DFT results

Task: estimate the DFT (LDA) result for the (110) surface plane of Sr$_{4}$ZnIn$_{3}$ in #123 (13.9-Å-thick slab).
Answer: E$_{vac}$ − E$_{F}$ 2.3 eV

Task: estimate the r2SCAN+rVV10 result for the (110) surface plane of Co$_{3}$CuAl$_{4}$ in #123 (4.0-Å-thick slab).
Answer: surface energy 2.4 J/m2

Q: What does MACE-MPA-0+D3(BJ) (machine-learned potential) give for HfZrS$_{2}$Te$_{2}$ in #10 (remark: without LO-TO splitting)?
A: The maximum zone-center phonon frequency (no LO-TO splitting) is 278 cm-1.

Q: What does DFT-r2SCAN give for the (100) surface plane of ordered GaP$_{0.6}$As$_{0.4}$ in #5 (17.5-Å-thick slab)?
A: The CBM depth below vacuum is 3.6 eV.

Task: estimate the DFT-HSE06 result for the (100) surface of RbCaSb in P4/nmm (10.7 Å film).
Answer: CBM depth below vacuum 2.0 eV

Task: estimate the HISS result for VCoSi in #166.
Answer: calculated E$_{g}$ 0.6 eV

Q: What does SCAN+rVV10 give for a neutral P-on-Mn antisite in SrMnP in #129 (calculated in a cell of 24 atoms) (remark: doubtful)?
A: The density of electronic states g(E) within roughly 0.4 eV on either side of the Fermi level is 0.499 states/eV per atom, the spin polarization P close to the Fermi level is -11.79 %, the cell spin magnetic moment is 8.634 Bohr magnetons and the largest local spin magnetic moment μ$_{spin}$ is 3.079 Bohr magnetons.

Task: estimate the DFT-PBEsol result for the (0001) surface plane of rhombohedral NdOF in #166 (13.0-Å-thick slab) (remark: doubtful: the run may have ended in a false, metastable or unconverged electronic or spin state).
Answer: surface energy 1.0 J/m2

Task: estimate the DFT-r2SCAN result for a neutral Al-on-Ge antisite (site 5 of 5) in Zr$_{4}$AlGe$_{7}$ in #5 (48-atom cell, μ$_{i}$ = μ$_{i}$(pure element)).
Answer: ΔE$_{f}$ 0.2 eV

Q: What does DFT-r2SCAN give for the (001) surface plane of Ca$_{4}$In$_{2}$O in #141 (6.8-Å-thick slab) (remark: doubtful)?
A: The density of electronic states g(E) within roughly 0.2 eV on either side of the Fermi level is 0.725 states/eV per atom.

Q: What does DFT-r2SCAN give for Y5Ru4Ga in P4/mmm (remark: doubtful)?
A: The density of electronic states g(E) within roughly 0.2 eV on either side of the Fermi level is 0.623 states/eV per atom.

Task: estimate the DFT-r2SCAN result for the (10-10) surface plane of VRu$_{3}$ in #194 (9.3-Å-thick slab).
Answer: surface energy 2.5 J/m2